First-principles data

| formula | space group | functional | elastic constant C11 [GPa] | elastic constant C12 [GPa] | elastic constant C13 [GPa] | elastic constant C22 [GPa] | elastic constant C23 [GPa] | elastic constant C33 [GPa] |
|---|---|---|---|---|---|---|---|---|
| triclinic C11H9CeN2O7 | P-1, no. 2 | r²SCAN+rVV10 | 44.7 | 15.0 | 26.2 | 35.6 | 10.6 | 77.2 |
| Sc12Co5Ga | Immm | DFT-r2SCAN | 139 | 49.0 | 53.3 | 115 | 43.9 | 135 |